Calculated properties

orthorhombic Mn₂Co₃RuSn₂ [Fmmm, No. 69] / AM05 (remark: doubtful: it includes the strain energy of another functional's geometry) / energy relative to the composition-weighted average of MnCo₂Sn and MnRu₂Sn in their P4/mmm forms: 35.84 meV atom⁻¹